Simulation summary

crystal	space group	case	method	remark	result
BeCdZn2S4	Cm	P substituting for S (site 1 of 8), 1 in 16	TM	doubtful: the moment doesn't fit the electron count, so bands are partly filled on this k-mesh	total magnetization of the cell 0.788 Bohr magnetons; largest on-site spin moment 0.198 Bohr magnetons
Fe4Al3Si	P4/mmm	-	DFT (LDA)	-	net spin moment 0.17 μB per atom
Ta3Nb13	Amm2	-	DFT-PBEsol	-	density of states within about 0.4 eV of the Fermi energy 1.403 states/eV per atom
FeCo3Pd2	P3m1	-	EAM (force field)	-	elastic stiffness constant C44 46.64 GPa; ν_VRH 0.359; polycrystalline longitudinal elastic wave velocity vl 4.909 km s⁻¹; isotropic aggregate VS 2.303 km s⁻¹; θD^el 331.9 K
NbSn2(101) slab	I4/mcm	10.8 Å thick film	DFT-r2SCAN	-	density of states within about 0.2 eV of the Fermi energy 0.613 states/eV per atom
BiInSb2Se6	Cm	2D slab, 2-layer slab	rVV10	doubtful	VBM depth below vacuum 5.51 eV
MoWPt4	Pmmn	-	DFT-r2SCAN	-	cell volume per atom 15.2 Å^3/atom
CsIF(101) slab	I4/mmm	8.5 Å thick film	DFT-HSE06	-	computed Eg^dir 2.909 eV
Hf3RhCo2	P4/mmm	aluminum-on-cobalt substitution, substitution level 1/8	DFT-r2SCAN	doubtful	total magnetization of the cell 9.255 Bohr magnetons; largest on-site spin moment 1.556 Bohr magnetons
Cs2IrFCl5(100) slab	I4mm	3.6 Å thick film	r2SCAN+D3(BJ)	-	VBM depth below vacuum 5.91 eV
Ru2PtAl3	Cmmm	neutral nitrogen in an interstitial position, vs. pure elements, 24 atoms/cell	r2SCAN+SOC	doubtful: it includes the strain energy of another functional's geometry	E_form 1.68 eV
Ti3Ni4	R-3	tantalum-on-nickel substitution (14-fold site), substitution level 1/16	WC	-	density of states within about 0.4 eV of the Fermi energy 0.991 states/eV per atom